We ran HSE06 on Ti4PbSrBa2O12 (space group Cm, #8) (remark: doubtful: it includes the strain energy of another functional's geometry) and found that its energy of mixing from BaSrTi2O6 and BaPbTi2O6 in the Cm structure is 0.845 meV/atom.